| Crystal | Symmetry | Case | Theory | Remark | Result |
|---|---|---|---|---|---|
| amorphous InGaZnO4 (cooled at 270 K/ps) | - | O atom (neighbours Ga at 1.83 Å (which has 3 O), In at 2.05 Å (4 O), In at 2.15 Å (6 O); 3.7 Å from the defect) at an O vacancy holding one H (charge 0; as H on metal; the missing O was bonded to 2 In and 1 Ga; nearest metals In at 2.0 Å, In at 2.1 Å, Ga at 2.2 Å, Ga at 3.4 Å and In at 3.5 Å) | r2SCAN | not checked against measurements; a learned potential made the glass; the structure isn't a minimum in HSE06; this form is never the stable one in HSE06 | isotropic ¹⁷O hyperfine constant a_iso -46.7 MHz; smallest-magnitude ¹⁷O A-tensor principal component -31.6 MHz; ¹⁷O hyperfine principal value (intermediate in magnitude) -32.0 MHz; oxygen-17 principal hyperfine parameter A of largest magnitude -76.5 MHz |
| an extra N atom in amorphous Ti35Al15N50 | - | in one cell, at the most stable site, with nearby atoms Al 1.88, Ti 2.05, Ti 2.08, Ti 2.09, Ti 2.09 Å away | r2SCAN | a learned potential made the glass | N Bader charge -1.79 e; partial atomic volume Ω_N (rough estimate) 6.1 Å³; Δμ_cell from adding N -2.05 μ_B; max. displacement u_max of the host atoms (reached by N) 0.50 Å |
| polar orthorhombic HfO₂ | Pca2₁, No. 29 | (Al_Hf–Hᵢ) defect complex, charge +1, spin 1/2, about C1 symmetry, nucleus: O with 2 Hf at 2.04 to 2.13 Å and 1 O at 2.29 Å, with the most spin | HSE06 | a lower, rearranged state exists; the electron may be partly the host's own | ¹⁷O principal hyperfine coupling constant (smallest in magnitude) 54.2 MHz; ¹⁷O principal hyperfine coupling constant (middle by magnitude) 55.8 MHz; oxygen-17 hyperfine interaction tensor eigenvalue farthest from zero -243 MHz; A_iso^core(¹⁷O) 85.3 MHz |
| gas-phase dissociation ScCp2(SH) → ScCp(SH) + Cp | - | - | ωB97M-V//ωB97X-D3(BJ) | not checked against measurements | D_0 4.31 eV |